DFT results

vapor-phase exchange reaction of ScCl₃ with SiH₃N(CH₃)₂ yielding Sc(N(CH₃)₂)Cl₂ and SiH₃Cl / collision-limit rate theory on ωB97M-V//ωB97X-D3(BJ) (remark: not checked against measurements; no saddle was found, and the real rate may be far lower; the pair may be trapped as a complex) / log₁₀ of the upper-bound fraction of reactive collisions at 100 °C (infinite-pressure limit): -5.9 / log₁₀ of the upper-bound fraction of reactive collisions at 200 °C (infinite-pressure limit): -4.8 / log₁₀ of the upper-bound fraction of reactive collisions at 300 °C (infinite-pressure limit): -4.0 / log₁₀ of the upper-bound fraction of reactive collisions at 400 °C (infinite-pressure limit): -3.5
β-Si₃N₄ (P6₃/m, #176), H interstitial, charge +1, C3 symmetry, atom: the defect's H, with 1 N as neighbours / DFT-r2SCAN / d(H···N) to the closest acceptor that N–H points towards: 1.63 Å / N···N distance to the nearest acceptor that the N–H bond points toward: 2.71 Å / donor–hydrogen–acceptor angle for N–H and the nearest acceptor it faces (N): 180 deg
alpha-Al₂O₃ (R3̄c, #167), interstitial O, most stable configuration of each charge state / DFT-HSE06 (remark: not checked against measurements) / formation energy change ΔE_form at the VBM for defect charge -2 and a -1.5% hydrostatic change in cell volume: 278 meV / formation energy change ΔE_form at the VBM for defect charge -2 and a +1.5% hydrostatic change in cell volume: -280 meV / ΔE_form (-2% biaxial strain, (001) plane, q = -2, E_F at VBM): 612 meV / ΔE_form (+2% biaxial strain, (001) plane, q = -2, E_F at VBM): -1046 meV / formation enthalpy change of the defect in charge state -2 with uniaxial loading along [100] to -1% strain, preferred orientation, Fermi energy at the valence-band edge: 87 meV / formation enthalpy change of the defect in charge state -2 with uniaxial loading along [100] to +1% strain, preferred orientation, Fermi energy at the valence-band edge: -196 meV
Mo(CH3C(CH2)(CH3)N)((CH3)3CN)Cl2 adsorbed on Mo(110) precovered with 6.8 N per nm², A = 1.75 nm² / rev-vdW-DF2 (remark: this method missed its lab check on clean surfaces; the surface itself rearranges; the layer rearranges into a higher form than its reference, and a lower one may exist) / energy of formation from Mo(s), CH₄(g), NH₃(g), HCl(g) and H₂(g): 2.27 eV / adsorption energy relative to that on the clean surface (positive = destabilized): 2.52 eV
clean W(110) surface, reaction HfCl4 → HfCl3* + Cl* at a full inhibitor layer of methanethiol (bound by MeSH → CH3S* + ½ H2; 8.1 per nm²), less one molecule per cell,, supercell area of 1.48 nm² / rev-vdW-DF2//r²SCAN+rVV10 (remark: not checked against measurements; a product has no bond to the surface, and might desorb; other bonds change too; the inhibitors move aside, over an unknown barrier; the reference layer relaxed to a lower form) / ΔE, separated reactants → adsorbed products: -0.57 eV
monoclinic HfO₂, Cr incorporated on the Hf sublattice, charge 0, spin 1, about C1 symmetry, nucleus: O with 1 Cr at 1.89 Å and 2 Hf at 2.06 Å, 1.89 Å from the atom with the most spin / r²SCAN on HSE06 geometries / eQV_zz/h at the ¹⁷O nucleus: -3.26 MHz / Voronoi spin population of the atom: 0.034 electrons
B substitutional at the Se site of freestanding single-layer 1T-PtSe₂ / dielectric-dependent range-separated hybrid r²SCAN (remark: such values missed their lab check) / E(+/0) - E_VBM: 0.48 eV / E_CBM - E(+/0): 1.99 eV / ε(+1/0) − E_vac: -5.96 eV / E(0/−) - E_VBM: 1.23 eV / E_CBM - E(0/−): 1.24 eV / ε(0/-1) − E_vac: -5.21 eV
A-La₂O₃, Hf–vacancy pair moving on the La sublattice, path: the lowest for long-range travel within one plane, charge -2 / DFT-HSE06 (remark: not checked against measurements) / activation energy for migration: 1.83 eV
4H-SiC (P63mc), Mn on Si's site, 4H polytype, charge -1, spin 2, on the quasi-cubic site of Si, about Cs symmetry, nucleus: Si with 4 C at 1.87 to 1.91 Å, 3.1 Å from the atom with the most spin, mean of 3 alike / r²SCAN on HSE06 geometries / Voronoi spin population of the atom: 0.021 electrons
amorphous In-Zn oxide (In:Zn = 5:1), O atom (bonded to 3 In at 2.05 to 2.12 Å), defect-free, quenched sample 1 / DFT-r2SCAN (remark: such values missed their lab check; a learned potential made the glass) / ¹⁷O quadrupolar coupling constant C_Q: 3.31 MHz / η (EFG): 0.84
Ga vacancy near the interface of Al2O3 on GaN(0001), 6.1 Å into the GaN from interface 1 (Ga-face (0001) GaN against Al₂O₃), site bonded to 4 N / DFT-HSE06 (remark: one site in one model; the defect moves or rebonds away from this site; this method missed its lab check) / U_eff (q = +3): 0.84 eV
surface dissociation of HI* to H* + I* on Rh(111) precovered by iodine (6.0 atoms nm⁻²), A = 1.01 nm² / harmonic transition-state theory on optB88-vdW//rev-vdW-DF2 (remark: the same calculation in rev-vdW-DF2 missed its lab check on clean surfaces' barriers; any barrier to entering the layer is left out; the saddle is mainly another motion than the bond's breaking) / log10 of the reactive sticking coefficient at 300 °C, neglecting site blocking by the layer: 0.0
3C-GaP, antisite P on the Ga sublattice, charge +2, Td symmetry, atom: the defect's P, with 4 P as neighbours / DFT-r2SCAN (remark: further local modes may be missing) / largest principal self-force constant with all other atoms frozen: 13.4 eV/Å² / on-site IFC (intermediate axis, other atoms fixed): 13.4 eV/Å² / lowest eigenvalue of the single-atom Hessian (all other atoms frozen): 13.4 eV/Å²
gas-phase reaction Sn(vinyl)4 → SnH(vinyl)3 + C2H2 / PBE0-D3(BJ) / modulus of the imaginary harmonic frequency of the transition structure: 442 cm-1 / TS C-H bond distance (cleaving bond): 1.291 Å / TS Sn-C bond distance (cleaving bond): 3.172 Å / Sn-H distance of the forming bond at the TS: 1.903 Å
Zr-alloyed anatase TiO₂ with 1 Zr on the Ti sublattice per 8 formula units, (001) film at -2% biaxial strain, space group P2, the ideal anatase cell's axes a ≤ b / DFT-PBEsol (remark: the same calculation in r2SCAN+rVV10 missed its lab check; its symmetry isn't settled; r2SCAN+rVV10 missed a lab check of how strain shifts anatase's soft mode) / soft-mode frequency (E ∥ a): 252 cm-1 / ω_soft (E ∥ b): 252 cm-1 / soft-mode frequency ω_s in the c direction: 287 cm-1 / relative contribution of the soft mode to the lattice dielectric constant along a: 0.24 / Δε_soft/ε_ion along b: 0.24 / fraction of the c-axis ionic permittivity due to the soft mode: 0.45
Ga₂O₃ in the amorphous phase, O atom (bonded to 3 Ga at 1.78 to 1.93 Å), pristine, quenched model 2 / r²SCAN with semicore states (remark: such values missed their lab check; a learned potential made the glass) / ¹⁷O quadrupolar coupling constant C_Q: 5.29 MHz
isolated Pd adatom on free-standing 1H-phase monolayer MoS₂ with one S vacancy in the top surface, strained biaxially by +2% (tensile), adsorbed from above / r²SCAN+rVV10 / Bader partial charge of palladium: -0.18 e / Hirshfeld magnetic moment of Pd: 0.00 μB / total spin moment M_tot: 0 μB / minimum Pd–Mo separation: 2.65 Å
adlayer of Me-amd on Ru/Si-terminated CsCl-type RuSi(110), 0.97 nm² cell, Me-amd: N,N'-dimethylacetamidinate / optB88-vdW//rev-vdW-DF2 (remark: not checked against measurements) / integral formation energy per adsorbate at 1.0 nm⁻² coverage, vs. CH₄(g), NH₃(g) and H₂(g): 3.04 eV / integral formation energy per adsorbate at 2.1 nm⁻² coverage, vs. CH₄(g), NH₃(g) and H₂(g): 3.00 eV / integral formation energy per adsorbate at 3.1 nm⁻² coverage, vs. CH₄(g), NH₃(g) and H₂(g): 3.00 eV / integral formation energy per adsorbate at 4.1 nm⁻² coverage, vs. CH₄(g), NH₃(g) and H₂(g): 3.66 eV
Ca-doped rutile TiO₂ with 1 Ca replacing Ti and 2 interstitial H per 16 formula units, most stable configuration found, fully relaxed cell, P1 symmetry / r²SCAN+rVV10 (remark: not checked against measurements; the rutile cell can't hold a distortion that may lower it) / average distance from Ti to its bonded neighbors: 1.947 Å / minimum first-shell bond length R_min of Ti: 1.809 Å / ECN of Ti: 5.6 / Δr_max(Ti) from the ideal site: 0.23 Å / average distance from Ca to its bonded neighbors: 2.222 Å / minimum first-shell bond length R_min of Ca: 2.195 Å
isolated neutral B–Ge diatomic system, lowest state found, referenced to the free atoms / scalar-relativistic PBE0 (remark: not checked against measurements) / interaction energy at a separation of 0.1 Å: 11157.3 eV / interaction energy at a separation of 0.125 Å: 7734.0 eV / interaction energy at a separation of 0.15 Å: 5590.2 eV / interaction energy at a separation of 0.2 Å: 3171.7 eV / interaction energy at a separation of 0.25 Å: 1966.7 eV / interaction energy at a separation of 0.3 Å: 1313.5 eV
bare Si(100) in the p(2×2) buckled-dimer reconstruction, surface Si atom (bonded to 3 Si, and to O of the adsorbate; 0.4 Å below the adsorbate-free surface's top heavy atom) beside intact adsorbed HCOOH, adsorbate coverage of 0.85 per nm² / r²SCAN ΔSCF on r²SCAN+rVV10 geometries (remark: at best metastable, as a reacted form is lower) / Si 2p3/2 core-level binding energy (CLBE, from the surface's pre-adsorption vacuum level, aligned to one measured peak): 104.85 eV / Si 2p3/2 relative binding energy (substrate line set to zero): 0.60 eV / Si 2p3/2 initial-state shift vs. the substrate line: 0.35 eV / Si 2p3/2 core-level shift from the substrate line (final-state part only): 0.25 eV
isolated neutral Ag–La diatomic system, lowest state found, referenced to the free atoms / scalar-relativistic ωB97M-V (remark: not checked against measurements) / interaction energy at a separation of 1.4 Å: 45.26 eV / interaction energy at a separation of 1.5 Å: 29.60 eV / interaction energy at a separation of 1.6 Å: 19.36 eV / interaction energy at a separation of 1.8 Å: 8.154 eV / interaction energy at a separation of 2 Å: 3.145 eV / interaction energy at a separation of 2.2 Å: 0.711 eV
hydroxylated (101) face of α-cristobalite (SiO₂) bearing 4.9 Q³ silanols per nm², etch step (*O)2(*S)SiF + HF(g) + HF(g) → (*O)2SiF2 + *SH + HF(g) (HF breaking the Si-S back bond, with a second HF as the proton's relay; S in place of one of the site's O neighbours), in-plane cell area of 1.63 nm² / HSE06-D3(BJ)//r²SCAN+rVV10 / calculated pre-reaction bandgap of the thin slab with surface states: 6.44 eV / highest occupied level of the slab relative to the vacuum level before reaction: -7.87 eV / LUMO level of the slab before the etch step (E_vac = 0): -1.43 eV / calculated thin-slab energy gap at the reaction saddle point, taking surface states into account: 7.43 eV / calculated E_g (thin slab with surface states, after the step, any gaseous product desorbed): 6.07 eV / vacuum-referenced energy of the slab's highest occupied state after reaction and desorption of any volatile product: -7.41 eV
B31 NiSi, Sn–vacancy pair moving on the Ni sublattice, path: the lowest for long-range travel along one line / DFT-PBEsol (remark: a rival form or path lies close; not checked against measurements) / activation volume for migration (positive when the barrier increases with pressure): 3.6 Å^3 / dE_m/dε for in-plane biaxial strain, (001) plane (ε > 0 in tension): -159 meV/% / strain sensitivity of the diffusion (migration) barrier, ∂E_m/∂ε, uniaxial stress along [100], tension positive: -88 meV/%
bare Ru(0001), bis(ethylcyclopentadienyl)ruthenium adsorbed on a full inhibitor layer of (dimethylamino)trimethylsilane (bound by SiMe3(NMe2) → SiC5H14N* + ½ H2; 1.9 per nm²), less one molecule per cell,, 1.57 nm² cell / rev-vdW-DF2//r²SCAN+rVV10 (remark: not checked against measurements) / adsorption energy of the intact molecule, negative when bound: -0.58 eV
V_O in a-In-Zn-O (In:Zn = 2:1), number of atoms: 168, sample index: 1 / HISS (remark: a learned potential made the glass; not checked against measurements) / depth of the thermodynamic transition level ε(+2/0) below the CBM, using the most stable site for each charge: -0.11 eV
Heusler InPd₂Sc (Fm3̄m, #225), after r2SCAN structural relaxation / r²SCAN + Boltzmann transport with a constant mean free path (remark: this method missed its lab check; the lattice has imaginary phonons at 295 K in one or more functionals) / Hall carrier concentration n_H at 295 K (from the magnitude of the mean R_H): 6.27 ×10²² cm⁻³ / Hall mobility at 295 K divided by the mean free path in nm: 0.998 cm² V⁻¹ s⁻¹
alpha-Ge, monovacancy neighboring a monovacancy, at the measured lattice, charge -1, spin 1/2, about Cs symmetry, nucleus: Ge with 3 Ge at 2.47 to 2.54 Å, 4.49 Å from the atom with the most spin, mean of 2 alike / DD-PBE0 on HSE06 geometries (remark: this charge is never the stable one; may be spin-contaminated) / Voronoi spin population of the atom: 0.070 electrons
an adlayer of Cp on Si-terminated ZrSi2(021) (axes c < a < b), 1.53 nm² cell / RPBE//rev-vdW-DF2 (remark: not checked against measurements) / average formation energy per adsorbate with respect to CH₄ and H₂ gases, 4.6 adsorbates/nm²: 7.31 eV / average formation energy per adsorbate with respect to CH₄ and H₂ gases, 5.2 adsorbates/nm²: 7.54 eV
polar orthorhombic (Pca21) Hf0.5Zr0.5O2 with La on 6.25% of the cation sites and F on 3.12% of the anion sites, stress-free, one quasi-random Hf15Zr15La2O62F2 cell, single domain, axis 1 the long one and 3 along the polarization as counted from fluorite / DFT-HSE06 (remark: not checked against measurements) / piezoelectric constant e33: -1.37 C/m² / piezoelectric constant e31: -2.08 C/m² / piezoelectric constant e32: -1.46 C/m² / piezoelectric constant e15: -0.36 C/m² / piezoelectric constant e24: 0.61 C/m²
zinc-blende Si₀.₅Ge₀.₅, Ge vacancy neighboring the Si vacancy, an ordered alloy, charge -2, spin 1, about Cs symmetry, nucleus: Si with 4 Ge at 2.40 to 2.42 Å, 8.06 Å from the atom with the most spin, mean of 2 alike / DD-PBE0 on HSE06 geometries (remark: the isotropic part lacks core polarization) / isotropic ²⁹Si hyperfine parameter A_iso: -6.33 MHz / anisotropic ²⁹Si hyperfine constant b (A∥ = a + 2b): -1.06 MHz
clean Cu(111) surface, reaction Ru(chd)(CO)3 → Ru(chd)(CO)2* + CO* (Ru(chd)(CO)3 = tricarbonyl(1,3-cyclohexadiene)ruthenium), 0.88 nm² slab cell, gas phase at 10 Pa / transition-state theory on r²SCAN+rVV10 (remark: this method missed its lab check on sticking probabilities; a lower, reacted state exists; with estimated vibrations) / Arrhenius activation energy for reaction from the adsorbed state (250 °C): 0.11 eV / log10 of the prefactor of the reaction from the adsorbed state in s⁻¹ at 250 °C: 12.9 / log10 of the rate constant from the adsorbed state in s⁻¹ at 250 °C: 11.8 / log10 of the backward rate constant (s⁻¹) at 250 °C: 3.9 / log10 of the gross forward rate per site in s⁻¹ at 250 °C, not corrected for the reverse reaction: 4.2